Calculated properties

When an O–vacancy defect pair (ON–VB) in boron nitride (BN) (F-43m) (charge +1, spin 3/2, about C3v symmetry, nucleus: B with 4 N at 1.53 to 1.57 Å, 1.53 Å from the atom with the most spin, mean of 3 alike) is calculated with r2SCAN on HSE06 geometries (remark: a state with opposed spins is lower; not HSE06's ground state; in a test radical the isotropic part was over 25% off the all-electron value), the isotropic ¹¹B hyperfine coupling constant is -8.55 MHz and the ¹¹B anisotropic hyperfine constant b (A∥ = a + 2b) is 1.03 MHz. We ran RPBE on zirconia (ZrO2) (P21/c) (baddeleyite structure, axes a < b < c, β = 99°, in shear on (110) along [001], other stresses relaxed) and found that its shear component of the Cauchy stress at an imposed shear strain of 1.4% is 0.89 GPa, its shear component of the Cauchy stress at an imposed shear strain of 3.5% is 2.18 GPa, its shear component of the Cauchy stress at an imposed shear strain of 7% is 4.09 GPa, its shear component of the Cauchy stress at an imposed shear strain of 8.8% is 4.77 GPa, its shear component of the Cauchy stress at an imposed shear strain of 10.5% is 5.13 GPa and its shear component of the Cauchy stress at an imposed shear strain of 11% is 5.15 GPa. When Ru substituting for Ti at the coincidence interface of C54 TiSi2(001) with Ti-terminated TiN(111) (one solute atom per 1.38 nm², matched at 7:19 surface cells, rotated by 4.2°, TiN strained by -3.1% and -3.6%, with a the shortest axis and c the longest) is calculated with GGA-PBEsol (remark: the same calculation in r2SCAN missed its lab check; an idealized interface, with no sites tried inside the TiN; the host has moments that may be an artifact; the interface was relaxed in a higher electronic state; the conductor would break within itself first), the Rice-Wang change in work of separation per solute atom, solute on the TiSi2 fracture surface (negative if embrittling) is 0.19 eV. When the reaction O-H* + Si(NMe2)4 → O-Si(NMe2)3* + HNMe2 (first ligand exchange) on α-cristobalite SiO2(101) slab with 4.9 single Si–OH groups per square nanometer of surface (1.63 nm² cell) is calculated with r2SCAN+rVV10 (remark: not checked against measurements), the reactant adsorption energy (negative if bound) is -1.02 eV, the energy of the separated products relative to the separated reactants is -1.33 eV, the overall reaction energy at the most favourable site found (isolated reactants → isolated products) is -1.41 eV, the reaction energy ΔE from non-interacting reactants to adsorbed products, desorption not included is -1.64 eV and the energy change on desorption of the product molecule (adsorbed → gas) is 0.31 eV. We ran GGA-PBEsol on a random distribution of Mn on the Cu sublattice of copper (Cu) (Fm-3m) (2.9 per 100 lattice sites, begun with parallel moments) (remark: from only two cells) and found that its root mean square deviation (RMSD) of atomic positions from the lattice sites is 0.02 Å and its peak principal strain w.r.t. the perfect crystal of equal volume, any cell, error up to 2 percentage points is 1.5 %. We ran r2SCAN with semicore states on an O atom (bonded to 1 In and 2 Ga at 1.84 to 2.19 Å) in a-In-Ga-O (cation ratio In:Ga = 1:5) (defect-free, quenched sample 5) (remark: such values missed their lab check; a learned potential made the glass; the sign means little, as η is near 1) and found that its C_Q(¹⁷O) is -5.67 MHz. When CH3CH2I* → CH2CH2I* + H* on Ru(0001) precovered with 4.9 I/nm² (1.02 nm² cell) is calculated with optB88-vdW//rev-vdW-DF2 (remark: the same calculation in rev-vdW-DF2 missed its lab check on clean surfaces' barriers; the clean surface's value is doubtful), the transition-state energy relative to that on the clean surface, both referenced to the gas phase is 1.70 eV. When the wet-chemical oxidation of the Ge-H bond of GeH3-H by H2O2 with added HCl in aqueous solution (3 further explicit waters, etchant at 1 mol/L, its parts already together, one-step oxidation) is calculated with DLPNO-CCSD(T)/CBS//B3LYP-D4 plus ωB97M-V/SMD solvation (remark: this method missed its lab check; B3LYP-D4 and ωB97M-V disagree, so the saddle may be misplaced; ωB97M-V's barriers for Ge and SiGe are far above those from measured etch rates), the Gibbs free energy of activation ΔG‡ at 25 °C for the greatest climb from the reactants or any previously reached minimum is 120.5 kJ mol⁻¹ and the per-bond log10 TST rate (rate in s⁻¹) for 1 M preassociated etchant at T = 25 °C is -8.3. When F diffusion along the Σ7 (321)[-111] symmetric tilt grain boundary in fcc Ir is calculated with r²SCAN (remark: this method missed its lab check), the F–V pair migration energy along [-111] (Ir sites) is 1.95 eV, the F–V pair migration energy along [1-45] (Ir sites) is 1.95 eV, the barrier to interstitial diffusion of F along [-111] is 0.58 eV and the barrier to interstitial diffusion of F along [1-45] is 1.40 eV. We ran r2SCAN+rVV10 on rev-vdW-DF2 geometries on an ordered monolayer of the carboxylic acid C11H5F17O2 (R-COOH → RCOO* + H*, R = 1H,1H,2H,2H-perfluorodecyl, H* on a surface anion) on bare TiO2(110) in the rutile structure (3.49 molecules per nm², 2 per cell) (remark: this kind of calculation missed its lab check; sensitive to the slab's thickness; such changes were mostly too negative; protons moved, so the layer isn't quite the equation's product) and found that its ΔWF upon coating (vacuum-level offset, band bending not included) is 0.17 eV. When iodine-doped 2H-MoS2 (P63/mmc) at a doping level of 7.7×10²⁰ atoms/cm³ (2.08% S-site substitution) (bulk layered crystal, periodic array of neutral dopants, at the undoped r2SCAN+rVV10 lattice, no spin-orbit coupling) is calculated with r2SCAN on r2SCAN+rVV10 geometries (remark: not checked against measurements; its carriers are neither clearly free nor bound), the E_c(K) − E_CBM in the undoped host is 0.064 eV and the Δ(E_K − E_CBM) of the conduction valley at K on doping is 0.108 eV. When the second transition state in the aqueous acid hydrolysis of the Si-Ge bond of SiH2(OH)-GeH3 (a cluster model of SiGe) by H3O⁺ (3 further explicit waters, etchant at 1 mol/L, direct path with no adduct; at this point: 2 H transfers) is calculated with B3LYP-D4/C-PCM, the internuclear distance of the scissile Si–Ge bond to the leaving group is 4.085 Å and the imaginary frequency magnitude is 944 1/cm.